Formula  Case  Theory  Remark  O 1s XPS peak position on a binding-energy scale zeroed at the adsorbate-free surface's vacuum level and calibrated with one measured line [eV]  O 1s binding energy shift relative to the substrate peak [eV]
(101) face of alpha-cristobalite SiO₂ carrying 4.9 hydroxyls per square nanometre as single silanols  O atom (in a molecule with no bond to the surface; bonded to C and Hf; accepting an H bond from O) of intact adsorbed Hf(MeCp)2Me(OMe), at a coverage of 0.61/nm²  PBEsol ΔSCF on r²SCAN+rVV10 geometries  its lab check passed, but had no case like this  536.97  -0.97